Computed values

Task: estimate the r²SCAN with HSE06 band edges result for a potassium vacancy defect in alpha-KHF2 in I4/mcm, #140 (remark: further charges may be stable).
Answer: zero phonon line (electron capture at charge 0) 6.37 eV, relaxation energy (electron capture at charge 0) 3.75 eV, emission peak if radiative (electron capture at charge 0) 2.62 eV and emission width at 300 K (electron capture at charge 0) 1.60 eV

Task: estimate the r²SCAN with HSE06 band edges result for lithium at an interstitial site in YF3 in P63/m, #176 (remark: further charges may be stable).
Answer: zero phonon line (hole capture at charge 0) 8.78 eV, relaxation energy (hole capture at charge 0) 1.68 eV, mean phonon energy (hole capture at charge 0) 45 meV, lower bound on the Huang Rhys factor (hole capture at charge 0) 37.2, classical barrier to nonradiative capture (hole capture at charge 0) 7.50 eV and emission peak if radiative (hole capture at charge 0) 7.10 eV